{"compound": "NbSn₃S₈", "space_group": "P3̄m1", "system": "at 2 GPa", "method": "r2SCAN+D3(BJ)", "remark": "without LO-TO splitting", "highest phonon wavenumber at q = 0 (without LO–TO splitting) [cm⁻¹]": 350}
{"compound": "Na₂Al₂P₂S", "space_group": "C2/m", "method": "PET-OMat-S (machine-learned potential)", "remark": "without LO-TO splitting", "highest phonon wavenumber at q = 0 (without LO–TO splitting) [cm⁻¹]": 430}
{"compound": "TiSnS₃Se", "space_group": "Pm", "system": "at 2 GPa", "method": "r2SCAN+D3(BJ)", "remark": "without LO-TO splitting", "highest phonon wavenumber at q = 0 (without LO–TO splitting) [cm⁻¹]": 355}
{"compound": "W₄Mo", "space_group": "Fmmm", "system": "+2.4% uniaxial strain along [010], other dimensions held", "method": "EAM (force field)", "remark": "without LO-TO splitting", "highest phonon wavenumber at q = 0 (without LO–TO splitting) [cm⁻¹]": 247}
{"compound": "Sr₂ZnO₃", "space_group": "Immm", "method": "MACE-MPA-0 (machine-learned potential)", "remark": "without LO-TO splitting", "highest phonon wavenumber at q = 0 (without LO–TO splitting) [cm⁻¹]": 430}
{"compound": "CsLiSO4", "space_group": "F-43m", "method": "SevenNet-l3i5 (machine-learned potential)", "remark": "without LO-TO splitting", "highest phonon wavenumber at q = 0 (without LO–TO splitting) [cm⁻¹]": 1051}
{"compound": "Si3Ge2Sn", "space_group": "P3m1", "method": "GFN1-xTB (tight binding)", "remark": "without LO-TO splitting", "highest phonon wavenumber at q = 0 (without LO–TO splitting) [cm⁻¹]": 433}
{"compound": "Sc₃N₂", "space_group": "P3̄m1", "system": "+1.5% biaxial strain in the (0001) plane, other dimensions held", "method": "GGA-PBEsol", "remark": "without LO-TO splitting", "highest phonon wavenumber at q = 0 (without LO–TO splitting) [cm⁻¹]": 523}
{"compound": "TlTeS", "space_group": "P1", "system": "+1.5% biaxial strain in the (001) plane", "method": "r²SCAN", "remark": "without LO-TO splitting", "highest phonon wavenumber at q = 0 (without LO–TO splitting) [cm⁻¹]": 332}
{"compound": "MgHfIrAl", "space_group": "F-43m", "method": "PET-OMat-S (machine-learned potential)", "remark": "without LO-TO splitting", "highest phonon wavenumber at q = 0 (without LO–TO splitting) [cm⁻¹]": 326}
{"compound": "BaCuGaGe2", "space_group": "I-4m2", "method": "PET-MAD-S 1.6 (machine-learned potential)", "remark": "without LO-TO splitting", "highest phonon wavenumber at q = 0 (without LO–TO splitting) [cm⁻¹]": 202}
{"compound": "Cs3LuBrCl5", "space_group": "P1", "method": "GGA-PBEsol", "remark": "without LO-TO splitting", "highest phonon wavenumber at q = 0 (without LO–TO splitting) [cm⁻¹]": 262}
{"compound": "Mg₃Y₄Al", "space_group": "P4/mmm", "method": "MACE-MPA-0 (machine-learned potential)", "remark": "without LO-TO splitting", "highest phonon wavenumber at q = 0 (without LO–TO splitting) [cm⁻¹]": 215}
{"compound": "LiSbF6", "space_group": "Fm-3m", "method": "GGA-PBEsol", "remark": "without LO-TO splitting", "highest phonon wavenumber at q = 0 (without LO–TO splitting) [cm⁻¹]": 635}
{"compound": "CuRhPt₂Al₄", "space_group": "P4mm", "method": "GGA-PBEsol", "remark": "without LO-TO splitting", "highest phonon wavenumber at q = 0 (without LO–TO splitting) [cm⁻¹]": 377}
{"compound": "SnGeSe₄", "space_group": "C2", "system": "-1% uniaxial strain along [100]", "method": "PET-OMat-S (machine-learned potential)", "remark": "without LO-TO splitting", "highest phonon wavenumber at q = 0 (without LO–TO splitting) [cm⁻¹]": 269}
{"compound": "epsilon-tantalum mononitride", "space_group": "P6̄2m", "method": "PET-MAD-S 1.6 (machine-learned potential)", "remark": "without LO-TO splitting", "highest phonon wavenumber at q = 0 (without LO–TO splitting) [cm⁻¹]": 718}
{"compound": "MoSi2-type Au2Al", "space_group": "I4/mmm", "method": "GGA-PBEsol", "remark": "without LO-TO splitting", "highest phonon wavenumber at q = 0 (without LO–TO splitting) [cm⁻¹]": 198}
{"compound": "InGaAlBN₄", "space_group": "I4̄", "method": "r²SCAN", "remark": "without LO-TO splitting", "highest phonon wavenumber at q = 0 (without LO–TO splitting) [cm⁻¹]": 757}
{"compound": "KCaYF₆", "space_group": "P6̄", "method": "GGA-PBEsol", "remark": "without LO-TO splitting", "highest phonon wavenumber at q = 0 (without LO–TO splitting) [cm⁻¹]": 418}
{"compound": "La₂InFeO₆", "space_group": "R3̄", "method": "GGA-PBEsol", "remark": "not the ground state; without LO-TO splitting", "highest phonon wavenumber at q = 0 (without LO–TO splitting) [cm⁻¹]": 632}
{"compound": "NaGaAs", "space_group": "C2/m", "system": "+1.12% shear strain between [001] and [010]", "method": "GGA-PBEsol", "remark": "without LO-TO splitting", "highest phonon wavenumber at q = 0 (without LO–TO splitting) [cm⁻¹]": 261}
{"compound": "NaScBi₂O₆", "space_group": "R3", "system": "-1.5% biaxial strain in the (0001) plane", "method": "r²SCAN", "remark": "without LO-TO splitting", "highest phonon wavenumber at q = 0 (without LO–TO splitting) [cm⁻¹]": 580}
{"compound": "Ir5RhSi4", "space_group": "C2/m", "method": "GGA-PBEsol", "remark": "without LO-TO splitting", "highest phonon wavenumber at q = 0 (without LO–TO splitting) [cm⁻¹]": 465}